Q: What does PBEsol give for Ca2AuAg (space group Fm-3m)?
A: The resistivity at 300 K is 10.9 μΩ cm.

Q: What does MS0 give for Ba2CdF6 (space group No. 71)?
A: The volume is 17.5 Å³/atom.